Formula & System & Functional & Remark & 150 °C rate constant for desorption as the intact molecule, as log10(k/s⁻¹) \\
\hline
bare (110) face of tungsten & HfCl4 adsorbed on a full inhibitor layer of acetone (bound by acetone → C3H5O* + ½ H2; 4.7 per nm²), lateral cell area: 1.48 nm² & transition-state theory on r²SCAN+rVV10 & not checked against measurements; the adsorbed precursor has a lower state, perhaps behind a barrier; with estimated vibrations & 12.3 \\